Calculated properties

With PBEsol, we obtain for a (110) slab of TaC (about 9 Å thick) a work function Φ of 4.1 eV. Calculations on Al at the Si position in chalcopyrite MgSiN2 (12.5% Al) with PBEsol yield a cell length a of 4.616 Å, a lattice parameter c of 8.087 Å, an average nearest-neighbor distance at the 4-coordinate dopant site of 1.873 Å and a volumetric strain based on volume per atom of 1.494 %.